When Cu2InAlSe2S2 (C2) is calculated with r²SCAN, the ΔH_f is -0.72 eV/atom.
In experiments on V3B4 (Immm), the formation enthalpy is -486.6 kJ/mol (298 K). We ran r²SCAN on V3B4 (Immm) and found that its ΔH_f is -0.88 eV/atom.
When KLaTe2 (R-3m) is calculated with r2SCAN+rVV10, the ΔH_f is -1.75 eV/atom.
When Ba2SrTeO6 (C2/m) is calculated with r²SCAN, the ΔH_f is -2.56 eV/atom.